compound  space group  case  method  result
L12 TiPd₃(111)  Pm3̄m, #221  top layer TiPd₃, then TiPd₃  DFT-r2SCAN  outward displacement of the outermost Pd atoms relative to the slab centre 0.01 Å; outward displacement of the outermost Ti atoms relative to the slab centre -0.18 Å
BaIrO3  C2/c  (010) surface, ending in half a plane of Ba2Ir2 over O  DFT-r2SCAN  outward displacement of the outermost Ir atoms relative to the slab centre -0.72 Å; outward displacement of the outermost Ba atoms relative to the slab centre -0.14 Å
PuGa2  P6/mmm  (10-10) surface, ending in Ga over Pu  DFT-r2SCAN  outward displacement of the outermost Ga atoms relative to the slab centre 0.05 Å
orthorhombic YNi₂Si(100)  Pnma, #62  top layer Y, then Si  DFT-r2SCAN  outward displacement of the outermost Y atoms relative to the slab centre -0.13 Å
B2 ScPd(110)  -  top layer ScPd, then ScPd  DFT-r2SCAN  outward displacement of the outermost Pd atoms relative to the slab centre -0.23 Å; outward displacement of the outermost Sc atoms relative to the slab centre 0.02 Å
tetragonal TaTe₄(100)  P4/mcc, #124  top layer Te, then Te and Ta  r²SCAN+rVV10  outward displacement of the outermost Te atoms relative to the slab centre -0.03 Å
orthorhombic Ca₂Pt₂Cd(001)  Immm, #71  top layer Ca, then Pt₂Cd  DFT-r2SCAN  outward displacement of the outermost Ca atoms relative to the slab centre -0.17 Å
monoclinic AuRuTe₄(001)  P2/m, #10  top layer a half-occupied layer of Au, then Te  r²SCAN+rVV10  outward displacement of the outermost Au atoms relative to the slab centre -0.50 Å
hexagonal Ho₅Ge₃C(101̄0)  P6₃/mcm, #193  top layer Ge, then Ho  DFT-r2SCAN  outward displacement of the outermost Ge atoms relative to the slab centre -0.13 Å
cubic Ba₄Bi₃(110)  I4̄3d, #220  top layer a half-occupied layer of Ba, then Bi  r²SCAN+rVV10  outward displacement of the outermost Ba atoms relative to the slab centre -0.41 Å
orthorhombic LaCuZr₂N₄(100)  Cmcm, #63  top layer LaCuZr₂N₄, then LaCuZr₂N₄  DFT-r2SCAN  outward displacement of the outermost La atoms relative to the slab centre 0.07 Å; outward displacement of the outermost Cu atoms relative to the slab centre 0.47 Å; outward displacement of the outermost Zr atoms relative to the slab centre -0.21 Å
hexagonal NaNd₃GeS₇(101̄0)  P6₃, #173  top layer S, then S and Nd  DFT-r2SCAN  outward displacement of the outermost S atoms relative to the slab centre 0.00 Å
B2 ScMg  Pm-3m  (110) surface, ending in ScMg over ScMg  DFT-r2SCAN  outward displacement of the outermost Sc atoms relative to the slab centre -0.19 Å; outward displacement of the outermost Mg atoms relative to the slab centre 0.10 Å
rhombohedral Cu₃O₂(0001)  R3̄m, #166  top layer O, then 3 Cu  DFT-r2SCAN  outward displacement of the outermost O atoms relative to the slab centre -0.02 Å
Zr4O  R-3  (10-11) surface, ending in Zr over Zr, Zr, O, Zr, Zr, Zr and O  DFT-r2SCAN  outward displacement of the outermost Zr atoms relative to the slab centre -0.23 Å
monoclinic Cd₃Tl₂Sb₃(010)  C2/m, #12  top layer Cd₃Tl₂Sb₃, then Cd₃Tl₂Sb₃  r²SCAN+rVV10  outward displacement of the outermost Tl atoms relative to the slab centre -0.10 Å
C40 NbSi₂(101̄1)  P6₂22, #180  top layer a half-occupied layer of Si, then Si  DFT-r2SCAN  outward displacement of the outermost Si atoms relative to the slab centre -0.22 Å
orthorhombic antiperovskite Sr₃SiO(001)  -  top layer 2 Sr, then Sr  r²SCAN+rVV10  outward displacement of the outermost Sr atoms relative to the slab centre -0.28 Å
monoclinic Sr₂PtGe(103)  P2₁/m, #11  top layer Sr₀.₅Pt₀.₅Ge₀.₅ (out of Sr₂PtGe), then Sr₁.₅Pt₀.₅Ge₀.₅ (out of Sr₂PtGe) and Sr₂PtGe  DFT-r2SCAN  outward displacement of the outermost Sr atoms relative to the slab centre -0.07 Å; outward displacement of the outermost Ge atoms relative to the slab centre 0.28 Å; outward displacement of the outermost Pt atoms relative to the slab centre -0.17 Å
monoclinic Ta₅NbC₆(001)  C2/m, #12  top layer a half-occupied layer of Ta₂Nb, then 3 C  DFT-r2SCAN  outward displacement of the outermost Ta atoms relative to the slab centre -0.30 Å; outward displacement of the outermost Nb atoms relative to the slab centre -0.29 Å
MgZnO2  R-3m  (10-14) surface, ending in MgZnO2 over MgZnO2  DFT-r2SCAN  outward displacement of the outermost O atoms relative to the slab centre 0.02 Å; outward displacement of the outermost Zn atoms relative to the slab centre -0.03 Å; outward displacement of the outermost Mg atoms relative to the slab centre -0.03 Å
orthorhombic Ag₃SeF₂(010)  Immm, #71  top layer Ag₃SeF₂, then Ag₃SeF₂  DFT-r2SCAN  outward displacement of the outermost Se atoms relative to the slab centre -0.02 Å; outward displacement of the outermost F atoms relative to the slab centre 0.21 Å
CsCdAuS2  Cmme  (111) surface, ending in half a plane of Cs over half a plane of Au, half a plane of Cs and Cd  r²SCAN+rVV10  outward displacement of the outermost Cs atoms relative to the slab centre -0.33 Å
tetragonal La₂Bi(110)  I4/mmm, #139  top layer a half-occupied layer of La, then LaBi  r²SCAN+rVV10  outward displacement of the outermost La atoms relative to the slab centre -0.24 Å